First-principles data

At the r2SCAN0 level, SnTi3O8 (#71) (remark: doubtful: it includes the strain energy of another functional's geometry) shows an energy of mixing from SnO2 and TiO2 in the P42/mnm structure of 25.69 meV/atom.